First-principles data

r²SCAN+rVV10 run on In₄HgAs₄Se [R3m] finished: E_form = -0.34 eV per atom
rev-vdW-DF2 run on CuPS [Pnma] finished: E_form = -0.26 eV per atom
r²SCAN+rVV10 run on Ir₂Sc₃ [P3̄m1] finished: E_form = -0.89 eV per atom
r2SCAN meta-GGA run on CoThGe₂ [Cmcm] finished: E_form = -0.64 eV per atom
r²SCAN+rVV10 run on Ga₄Sb₃As [I4̄2m] finished: E_form = -0.25 eV per atom
r2SCAN meta-GGA run on Al₁₀MgO₁₆ [R3m] finished: E_form = -3.28 eV per atom
r²SCAN+U run on CoFe₃P₄O₁₆ [Pm] finished: E_form = -2.12 eV per atom
r2SCAN meta-GGA run on Cd2GeSiAs4 [I-4] finished: E_form = -0.18 eV per atom
r2SCAN meta-GGA run on MgTeO3 [Pbca] finished: E_form = -1.90 eV per atom
r2SCAN meta-GGA run on Ba2MgGe2O7 [P-421m] finished: E_form = -2.60 eV per atom
r2SCAN meta-GGA run on AsTeSe₂ [P1] finished: E_form = -0.06 eV per atom
r2SCAN meta-GGA run on Sn₂CuNa [Cmcm] finished: E_form = -0.06 eV per atom
DFT (PBEsol) run on LiZr3In4 [P4/mmm] finished: E_form = -0.38 eV per atom
r2SCAN meta-GGA run on TaTiSi [Fddd] finished: E_form = -0.68 eV per atom
r²SCAN+rVV10 run on Ta₇Ag₃O₁₉ [P6₃/m] finished: E_form = -2.67 eV per atom
r²SCAN+rVV10 run on rock-salt MnO finished: E_form = -1.93 eV per atom [experiment: formation enthalpy -1.99 eV/atom (manganosite, 298 K)]
r2SCAN meta-GGA run on Cu2ZnSiTe4 [I-4] finished: E_form = -0.23 eV per atom
r2SCAN meta-GGA run on Hf₃CeO₈ [P1] finished: E_form = -3.72 eV per atom
r2SCAN meta-GGA run on SnTaTi₂ [Fm3̄m] finished: E_form = -0.22 eV per atom
r2SCAN meta-GGA run on LaKI₄ [P2/c] finished: E_form = -1.72 eV per atom
r²SCANh run on MgAg₂SiS₄ [I4̄2m] finished: E_form = -0.80 eV per atom
PBE0 run on δ-SrSiO₃ finished: E_form = -3.13 eV per atom [experiment: SrSiO3 (C2/c): formation enthalpy -1633.9 kJ/mol (298 K)]
HSE06+D3 run on Cd₂SeS [R3m] finished: E_form = -0.71 eV per atom
optB86b-vdW run on Pt3S4 [R-3m] finished: E_form = -0.35 eV per atom
r2SCAN meta-GGA run on InLa₂O [Cmcm] finished: E_form = -1.78 eV per atom
r²SCAN+rVV10 run on AuBr₂ [C2/m] finished: E_form = -0.11 eV per atom
r²SCAN0 run on AgZn2F5 [Cmcm] finished: E_form = -2.35 eV per atom
r²SCAN+D4 run on P [P3̄m1] finished: E_form = 0.05 eV per atom [experiment: P (red): formation enthalpy -18.4 kJ/mol (298 K, relative to white P)]
r2SCAN meta-GGA run on Co₃Fe₂Si [P3̄m1] finished: E_form = -0.34 eV per atom
r²SCAN+rVV10 run on BiCaBa [P4/nmm] finished: E_form = -0.98 eV per atom
r2SCAN meta-GGA run on CoBe4 [I4/m] finished: E_form = -0.15 eV per atom
r2SCAN meta-GGA run on ZnV₂C MAX phase finished: E_form = -0.41 eV per atom